Computed values

Q: What does PET-OMAD-S+D3(BJ) (machine-learned potential) give for HgHCl (P1)?
A: The bulk elastic modulus is 11 GPa.

Task: estimate the r2SCAN result for SnLaC (P4/nmm).
Answer: ρ0 × λ (∥ c) 32.44 10⁻¹⁶ Ω m²

Q: What does PBEsol give for Al2GaB2N5 (R3m) (-2.25% equibiaxial strain in (0001), other strain components zero)?
A: The strain energy per atom is 16.81 meV/atom and the mean in-plane stress (negative in compression) is -13.96 GPa.

Task: estimate the PBEsol result for A15 AuV3 (Pm-3n).
Answer: calculated Eg 0.00 eV
Experimentally, it has a band gap of 0 eV (A15, a metal, no gap).

Task: estimate the AM05 result for ordered Zn0.5Hg0.5S (Pmn21).
Answer: CBM effective mass 0.12 m0

Q: What does TPSS give for ReMoSi (P-62m)?
A: The electronic DOS in a window of about ±0.2 eV centered on the Fermi energy is 0.523 states/eV per atom.

Q: What does r2SCAN give for In2AuCu (P4/mmm) (10 GPa) (remark: without LO-TO splitting)?
A: The top zone-centre optical mode is 229 cm^-1.

Task: estimate the PBEsol result for SnInAlSrO6 (R3) (+2% equibiaxial strain in (11-20), other strain components zero).
Answer: strain energy per atom 7.962 meV/atom and mean in-plane stress (negative in compression) 4.230 GPa

Q: What does r2SCAN give for BaCsSbBr6 (P312)?
A: The E_f is -1.70 eV atom⁻¹.

Q: What does GW (G0W0@HSE06) give for AuYS2 (R-3m)?
A: The calculated minimum vertical band gap is 4.089 eV.

Q: What does mBEEF give for LaInNa2IBr5 (P1)?
A: The calculated minimum vertical band gap is 2.747 eV.

Task: estimate the HSE06 result for GaCuLu (P63/mmc).
Answer: atomic volume 18.5 Å^3/atom

Task: estimate the PBEsol result for Y2GaAg (Fm-3m).
Answer: resistivity ρ at 300 K 64.1 uOhm cm

Q: What does PET-OMat-S (machine-learned potential) give for GdTmIn (P63/mmc)?
A: The bulk elastic modulus is 50 GPa.

Q: What does PBEsol give for Rb2SiH6 (Fm-3m)?
A: The maximum phonon frequency at Γ (simulation cell) is 1746 cm^-1, the Hill-averaged Poisson ratio is 0.262, the longitudinal sound speed in the polycrystalline material is 3.544 km/s, the transverse acoustic velocity vT in polycrystalline form is 2.014 km/s and the Debye temperature from elastic constants is 275.3 K.

Q: What does HSE06 give for Ga3AlP2N2 (Pm)?
A: The mean separation ⟨d⟩ between phosphorus and its 4 closest neighbors is 2.326 Å and the mean separation ⟨d⟩ between nitrogen and its 4 closest neighbors is 1.991 Å.

Task: estimate the TPSS result for NbCaO3 (R-3c).
Answer: optical reflectivity at a wavelength of 589 nm 3.316 %, refractive index n (λ = 589 nm) 0.876, Im(ñ) at 589 nm 0.324, refractive index n (λ = 193 nm) 1.646 and Im(ñ) at 193 nm 1.113

Task: estimate the rVV10 result for SnS2 (tin(IV) sulfide) (P21/c).
Answer: min. optical phonon freq. at Γ (imag. as negative) 37.82 cm^-1

Q: What does r2SCAN+rVV10 give for SiBiSe3 (P-31m)?
A: The atomic volume is 27.6 Å^3/atom.

Q: What does HSE06 give for alpha-SrSiO3 (C2/c) (+1.6% biaxial strain in the (100) plane, other dimensions held)?
A: The calculated Eg is 6.25 eV.

Task: estimate the PET-OMat-S (machine-learned potential) result for SnAu3NiAg (R3m).
Answer: E_f 0.02 eV atom⁻¹

Q: What does DD-r2SCANH give for ZnCu2SiS2Se2 (Fmm2) (-2% (001) biaxial strain)?
A: The calculated Eg is 2.26 eV.

Task: estimate the PBEsol result for Cu2CaSiTe4 (I-42m).
Answer: E_f -0.35 eV atom⁻¹

Q: What does HSE06 give for CuNaBa4O6 (C2/m) (remark: doubtful)?
A: The hole conductivity effective mass (directional harmonic mean) is 1.145 m0.

Task: estimate the PET-OMat-S (machine-learned potential) result for ZnCs2GeTe4 (I-42m).
Answer: VRH shear modulus G 7.71 GPa, Hill-averaged Young's modulus 19.82 GPa, stiffness matrix element C11 25.23 GPa, stiffness matrix element C12 10.78 GPa, stiffness matrix element C13 4.70 GPa and stiffness matrix element C33 51.76 GPa

Task: estimate the PBEsol result for MgKPCl6 (P312) (+3.6% (10-10) biaxial strain).
Answer: ε(0) 20.4

Q: What does PBEsol give for ordered Ir3Si0.5Ge0.5 (I-42m)?
A: The atomic volume is 13.9 Å^3/atom.

Task: estimate the vdW-DF-cx result for Ta3B4 (Immm).
Answer: E_f -0.81 eV atom⁻¹

Task: estimate the r2SCAN result for CuTi2Ge (P4/mmm) (remark: without LO-TO splitting).
Answer: top zone-centre optical mode 328 cm^-1

Task: estimate the HSE06 result for B2CSe (I-42d).
Answer: calculated minimum vertical band gap 1.568 eV

Q: What does r2SCAN give for ZnAgCa2 (P4/mmm)?
A: The E_f is -0.24 eV atom⁻¹.

Task: estimate the r2SCAN result for Al2ScCNO (R-3m) (+3% strain along [11-20], no Poisson relaxation) (remark: without LO-TO splitting).
Answer: top zone-centre optical mode 759 cm^-1